[DFT-HSE06] ZrGe₅Ta₂C₂ (space group I4/mmm) (remark: doubtful: the cell and its end members may not have kept one structure): energy of mixing ΔE_mix (reference states: Zr₃TaC and Ge₃TaC, both in space group Pm3̄m) = -155.0 meV per atom